First-principles data

With r2SCAN+rVV10, we obtain for K$_{3}$Al$_{2}$As$_{3}$ (P2$_{1}$/m) a density of 3.02 g/cc, an energy relative to competing phases of -71 meV atom⁻¹ and a crystal binding energy relative to isolated atoms of 3.15 eV atom⁻¹.

Calculations on MnP-type PtGe (Pnma) with r2SCAN yield a density of 13.54 g/cc, an energy relative to competing phases of -32 meV atom⁻¹, a crystal binding energy relative to isolated atoms of 5.25 eV atom⁻¹ and a total density of states (TDOS) at E$_{F}$ of 0.24 per eV per atom.

Calculations on La$_{2}$BeN$_{2}$ (I4/mmm) with r2SCAN yield a density of 6.36 g/cc, an energy relative to competing phases of 47 meV atom⁻¹, a crystal binding energy relative to isolated atoms of 5.46 eV atom⁻¹ and a total density of states (TDOS) at E$_{F}$ of 0.46 per eV per atom.

Calculations on Sc$_{4}$OSe$_{5}$ (C2/m) with r2SCAN+rVV10 yield a density of 4.35 g/cc, an energy relative to competing phases of 147 meV atom⁻¹ and a crystal binding energy relative to isolated atoms of 5.48 eV atom⁻¹.

Calculations on CaTe$_{2}$ (P4/nmm) with r2SCAN+rVV10 yield a density of 5.39 g/cc, a crystal binding energy relative to isolated atoms of 3.52 eV atom⁻¹ and a total density of states (TDOS) at E$_{F}$ of 0.649 per eV per atom.

With optB86b-vdW, we obtain for SbSeCl (Pnma) a density of 4.81 g/cc.

Calculations on Pt$_{3}$Hg (P4/mmm) with PBEsol yield a density of 20.30 g/cc and a total density of states (TDOS) at E$_{F}$ of 1.27 per eV per atom.

With r2SCAN, we obtain for BaIn$_{2}$ (P6/mmm) a density of 5.60 g/cc, an energy relative to competing phases of 58 meV atom⁻¹, a crystal binding energy relative to isolated atoms of 2.88 eV atom⁻¹ and a total density of states (TDOS) at E$_{F}$ of 0.55 per eV per atom.

Calculations on K2Be2TeS4 (Cccm) with r2SCAN+rVV10 yield a density of 2.81 g/cc, an energy relative to competing phases of 85 meV atom⁻¹ and a crystal binding energy relative to isolated atoms of 3.73 eV atom⁻¹.

With r2SCAN+rVV10, we obtain for PbGe2Se2S (Ama2) a density of 6.05 g/cc, an energy relative to competing phases of 58 meV atom⁻¹ and a crystal binding energy relative to isolated atoms of 3.63 eV atom⁻¹.

Calculations on cubic dipotassium hexabromoplatinate with rev-vdW-DF2 yield a density of 4.62 g/cc and an energy relative to competing phases of 6 meV atom⁻¹. Experiment gives K2PtBr6 (Fm-3m) a density of 4.66 g/cm³.

Calculations on Cs$_{2}$PbBi$_{2}$Te$_{5}$ (R3m) with r2SCAN+rVV10 yield a density of 6.47 g/cc, an energy relative to competing phases of 1 meV atom⁻¹ and a crystal binding energy relative to isolated atoms of 2.92 eV atom⁻¹.